Computed values

antipolar orthorhombic (Pbca) ZrO2 with Sr on 6.25% of the cation sites and compensating vacancies on 3.12% of the O sites (clamped to the polar phase's (111) plane at +2% biaxial strain, in its own lowest orientation, one quasi-random Zr30Sr2O62 cell) was studied in HSE06 on r2SCAN+rVV10 geometries (remark: not checked against measurements), where its calculated energy gap (counting any defect levels) equals 5.28 eV.

A Cl atom (bonded to Si; Cl-Si 2.09 Å; one of 2 alike) of intact adsorbed Si2Cl6 on bare β-Si3N4 (0001) surface (coverage 0.67 per nm²) was studied in PBEsol ΔSCF on r2SCAN+rVV10 geometries (remark: its lab check passed, but had no case like this; the surface is metastable, as it has a lower form; partly dissociated, with a bond stretched by over 18%; at best metastable, as a reacted form is lower), where its Cl 2p3/2 core-level binding energy (CLBE, from the surface's pre-adsorption vacuum level, aligned to one measured peak) equals 204.74 eV.

Within r2SCAN meta-GGA, the Ni-N pair (Ni on Cu's site and interstitial N) in Cu (Fm-3m) (108-site supercell, 1.80 Å apart, sharing 4 host neighbours, N beside 5 Cu) is found to have a closest N-Cu contact of 1.92 angstrom.

the surface reaction AlCl_ad → Al_ad + Cl_ad on the Al termination of NiAl(100) was studied in RPBE//rev-vdW-DF2, where its E_a from the adsorbed reactant equals 0.78 eV and its transition-state energy relative to the gas-phase reactant equals -1.69 eV.